Simulation summary

Mn2Al2Sn3Si2 [I4/mmm], no spin
functional: DFT (r2SCAN)
mean atomic volume: 18 Å³/atom

CuGaP [Pmm2]
functional: r²SCAN+rVV10
mean atomic volume: 17 Å³/atom

AgInO(AsO₄) [P1̄]
functional: r²SCAN+rVV10
mean atomic volume: 13 Å³/atom

Fe₆ZnAlC₂ [R3̄m]
functional: DFT (r2SCAN)
mean atomic volume: 11 Å³/atom

BaLa3As3S [P4/nmm]
functional: DFT (r2SCAN)
mean atomic volume: 31 Å³/atom

Y₂CoSnO₆ [Ibca]
functional: r²SCAN+U+rVV10
mean atomic volume: 13 Å³/atom

CoGa₂ [P4/mmm]
functional: DFT (r2SCAN)
mean atomic volume: 14 Å³/atom

Mn₅TeCl₉ [P2₁/c]
functional: r²SCAN+rVV10
mean atomic volume: 22 Å³/atom

CrRuO₄ [Cmmm]
functional: r²SCANh
mean atomic volume: 10 Å³/atom

ZrW₂O₇ [P2₁/c]
functional: r²SCAN+rVV10
mean atomic volume: 11 Å³/atom

SrMnWO6 [F-43m]
functional: r²SCAN+U
mean atomic volume: 12 Å³/atom

NaAg₂Fe₅S₉ [P2₁]
functional: DFT (r2SCAN)
mean atomic volume: 22 Å³/atom

LuZn₁₁ [Pm3̄m]
functional: DFT (r2SCAN)
mean atomic volume: 15 Å³/atom

Au₂(O₂)F₆ [P3̄1m]
functional: r²SCAN+rVV10
mean atomic volume: 21 Å³/atom

Na₂Cu₃O₄ [Pnma]
functional: DFT (r2SCAN)
mean atomic volume: 12 Å³/atom

CuCrTiO4 [C2221]
functional: r²SCAN+U
mean atomic volume: 10 Å³/atom

CuCd₃O₄ [Pm]
functional: r²SCAN+U
mean atomic volume: 14 Å³/atom

MnHf₂MoN₂ [Pmma]
functional: DFT (r2SCAN)
mean atomic volume: 13 Å³/atom

Zr₃O₅Se [Pmmn]
functional: r²SCAN+rVV10
mean atomic volume: 13 Å³/atom

Cs₂MnI₂Cl₄ [I4/mmm]
functional: hybrid DFT (HSE06)
mean atomic volume: 35 Å³/atom

Cu2Hg2SnO5 [R-3m]
functional: r²SCAN+rVV10
mean atomic volume: 14 Å³/atom

TiTaF₇ [I4mm]
functional: r²SCAN+U+rVV10
mean atomic volume: 14 Å³/atom

MnFe₄B₂P [I4/mcm]
functional: DFT (r2SCAN)
mean atomic volume: 10 Å³/atom

Nb3V2Ge [Cmmm]
functional: DFT (r2SCAN)
mean atomic volume: 16 Å³/atom